monoclinic Al$_2$Ag$_2$Te$_3$S (C2, monoclinic) / r2SCAN+rVV10 and r2SCAN / C46 -0.8 GPa
monoclinic Cd$_2$Ge$_2$As$_3$P (C2, monoclinic) / r2SCAN+rVV10 and r2SCAN / C11 108 GPa / C12 53.1 GPa / C13 36.9 GPa / C22 101 GPa / C23 52.2 GPa / C33 113 GPa
orthorhombic Rb$_2$O$_2$H$_2$SeCl$_4$ (Cmc2$_1$, orthorhombic) / r²SCAN / C44 10.5 GPa / C55 6.9 GPa / C66 11.0 GPa
BiInSe2 (R3m) / r2SCAN+rVV10 and r2SCAN / C11 56.3 GPa / C12 24.7 GPa / C13 18.6 GPa / C33 37.8 GPa / C44 12.3 GPa / C14 -1.9 GPa